SrErNpO6 [P-31c] was studied in r2SCAN shifted to the HSE06 gap (remark: 4f levels left out), where its onset of direct absorption at 1 per μm equals 3.30 eV, its theoretical onset above band gap equals 0.08 eV, its onset of direct absorption at 10 per μm equals 4.23 eV, its direct absorption at 589 nm equals 0.00 per μm and its efficiency of an ideal solar cell 0.5 μm thick by direct absorption equals 2.0 %.